Q: What does SG4 give for CsRbLi$_2$S$_2$ in P4mm, No. 99 (remark: without LO-TO splitting)?
A: The highest zone-center phonon is 388 cm⁻¹.

Task: estimate the r²SCAN result for Li$_3$MoO$_3$F$_3$ in R3, No. 146 (pressure: 6 GPa) (remark: without LO-TO splitting).
Answer: highest zone-center phonon 958 cm⁻¹

Q: What does PBEsol give for ordered Hg$_{0.25}$Zn$_{0.75}$Te in Amm2, No. 38 (remark: without LO-TO splitting)?
A: The highest zone-center phonon is 179 cm⁻¹.

Q: What does r²SCAN give for La$_2$O$_2$Te in I4/mmm, No. 139 (remark: without LO-TO splitting)?
A: The highest zone-center phonon is 416 cm⁻¹.

Task: estimate the r²SCAN result for BaMg$_2$N$_2$ in P$\bar{3}$m1, No. 164 (remark: without LO-TO splitting).
Answer: highest zone-center phonon 498 cm⁻¹

Q: What does r²SCAN give for ordered BaS$_{0.25}$Se$_{0.75}$ in Cmmm, No. 65 (biaxial ε$_∥$ = +1.2%, (100) plane) (remark: without LO-TO splitting)?
A: The highest zone-center phonon is 175 cm⁻¹.

Q: What does PET-OMAD-S (machine-learned potential) give for YCl in R-3m (remark: without LO-TO splitting)?
A: The highest zone-center phonon is 265 cm⁻¹.

Q: What does PET-MAD-S 1.6+D3(BJ) (machine-learned potential) give for SrCu$_2$Te$_2$ in I4/mmm, No. 139 (+2.4% uniaxial strain parallel to [100]) (remark: without LO-TO splitting)?
A: The highest zone-center phonon is 148 cm⁻¹.